DFT results

Ce1 Rb1 Se4 (P4/nbm, tetragonal) by DFT (r2SCAN) -> bulk modulus B$_{0}$ 34 GPa
C2 N1 Ta3 (P$\bar{3}$m1, trigonal) by DFT (r2SCAN) -> E$_{form}$ -0.8 eV/atom
LaTiO3 (R-3c), double counting: following, kelvin: 600 by PBEsol+DMFT at 600 K, paramagnetic -> energy gap from paramagnetic DMFT 0.0 eV, mass enhancement m*/m from DFT+DMFT 2.7, Sommerfeld constant per formula unit calculated within DMFT 19.5 mJ/(mol K²), maximum persistent local magnetic moment along one axis in the paramagnetic state (DMFT) 0.6 μ_B, largest DMFT instantaneous local moment m$_{inst}$ along the spin quantisation axis 1.34 μ_B [experiment: LaTiO3 (perovskite): band gap 0.2 eV (Mott insulator)]
C1 Fe1 W1 (Pnma, orthorhombic), no spin by DFT (r2SCAN) -> E$_{form}$ 0.3 eV/atom
Br5 In4 Na1 (Immm, orthorhombic) by r2SCAN+rVV10 -> density 4.81 g/cm³, ΔE vs. competing phases 18 meV per atom, cohesive energy per atom 2.85 eV/atom
Th2FeOs3 (P63/mmc) by DFT (r2SCAN) -> density 16.13 g/cm³, cohesive energy per atom 7.00 eV/atom, total density of states (TDOS) at E$_{F}$ 1.058 per eV per atom
Li4ScMgBi3 (C2221), start: r²SCAN by GW (G0W0@r2SCAN) -> calculated VBM–CBM gap 1.9 eV
LiMgGaH6 (P42nm) by a learned potential, on a structure that the potential relaxed and DFT didn't -> volume after relaxation with a machine-learning interatomic potential instead of DFT 8.84 Å^3/atom, E$_{f}$ (MLIP energy and geometry, not DFT-relaxed) -0.075 eV/atom, MLIP energy above competing phases (MLIP-relaxed structure, no DFT relaxation) 123 meV per atom